Crystal  System  Method  Remark  Result
SiH2(NEt2)2 adsorbed on bare Cu(111)  molecular adsorption, coverage 0.67 nm⁻²  rev-vdW-DF2  the same calculation in r2SCAN+rVV10 missed its lab check  adsorption energy (negative if bound) -1.30 eV
the gas-phase ion-pair formation e⁻ + IrO2Br → IrO2⁺ + Br⁻ + e⁻  -  CCSD(T)//ωB97X-D3(BJ)  not checked against measurements; some of this molecule's thresholds have a large triples correction  thermochemical threshold energy at 0 K 10.07 eV